LDA on r²SCAN+rVV10 geometries gives a free-standing (001) slab of polar orthorhombic (Pca21) Hf0.5Zr0.5O2 with 6 cation layers (polar axis c, Hf and Zr in alternate planes, 1×2 cell, with 2 × (OH⁻ added on the positive face and H⁺ added on the negative face), doped with 1 Sr for Hf and 1 O vacancy per 53 Å² cell, dopants in the outermost cation layer at the polarization's positive face) (remark: not checked against measurements; includes a lasting rearrangement of the host) an E_sol (from rock-salt SrO, releasing m-HfO2) of -1.285 eV per Sr.
r²SCAN on r²SCAN+rVV10 geometries gives a free-standing (001) film of 6 cation layers cut from polar orthorhombic (Pca21) ZrO2 (polar axis c, 1×2 cell, with 2 × (OH⁻ added on the positive face and H⁺ added on the negative face), doped with 1 Sr for Zr and 1 O vacancy per 53 Å² cell, dopants in the outermost cation layer at the polarization's positive face) (remark: not checked against measurements) an E_sol (from rock-salt SrO, releasing m-ZrO2) of -1.228 eV per Sr.